Q: What does optB86b-vdW give for a neutral vacancy on the Au sublattice (V_Au) in BaAu₂O₂ (I4₁/amd) (relative to the pure elements, supercell of 30 atoms) (remark: doubtful: it includes the strain energy of another functional's geometry)?
A: The formation energy is 0.76 eV.

Task: estimate the BEEF-vdW result for a neutral O interstitial in Ti2In2N (R-3m) (35-atom cell, from the pure elements) (remark: doubtful: it includes the strain energy of another functional's geometry).
Answer: formation energy -2.32 eV

Q: What does DFT (LDA) give for a neutral In-on-Sb antisite defect (In_Sb) in In₃GaAs₃Sb (P1) (relative to the pure elements, supercell of 32 atoms) (remark: doubtful: it includes the strain energy of another functional's geometry)?
A: The formation energy is 1.34 eV.

Task: estimate the hybrid DFT (HSE06) result for a neutral Sr vacancy (site 2 of 2) in Sr3TiFe2O9 (P-3m1) (45-atom cell, from the pure elements) (remark: doubtful: it includes the strain energy of another functional's geometry).
Answer: formation energy 9.35 eV

Task: estimate the DFT (r2SCAN) result for a neutral W vacancy in UWB4 (Cmmm) (24-atom cell, from the pure elements) (remark: doubtful: it includes the strain energy of another functional's geometry).
Answer: formation energy 2.18 eV

Q: What does DFT-PBEsol give for a neutral Cs vacancy in Cs2NaCrF6 (Fm-3m) (40-atom cell, from the pure elements)?
A: The formation energy is 3.77 eV.

Task: estimate the DFT-PBEsol result for the neutral Zn self-interstitial (Znᵢ) in Cd₅ZnS₅Te (P3m1) (relative to the pure elements, supercell of 36 atoms).
Answer: formation energy 1.49 eV

Q: What does SevenNet-0 (machine-learned potential) give for a neutral Ge interstitial in Ti2Fe3Ge2 (R3m) (28-atom cell, from the pure elements)?
A: The formation energy is 1.31 eV.

Q: What does DFT-PBEsol give for a neutral N vacancy (next to 1 Ga and 5 Sc) in Sc3GaN4 (C2/m) (32-atom cell, from the pure elements)?
A: The formation energy is 3.22 eV.

Q: What does PET-MAD-S 1.6 (machine-learned potential) give for a neutral vacancy on the Zn sublattice (V_Zn) in La₈AuZn₂ (P1̄) (relative to the pure elements, supercell of 33 atoms)?
A: The formation energy is 0.75 eV.

Task: estimate the DFT-PBEsol result for a neutral Sb-on-Hf antisite (3-fold site) in Hf3C2Sb (P63/mmc) (48-atom cell, from the pure elements).
Answer: formation energy 4.77 eV

Q: What does DFT-PBEsol give for a neutral Rb vacancy in Rb2PdCl3I (Amm2) (28-atom cell, from the pure elements)?
A: The formation energy is 4.06 eV.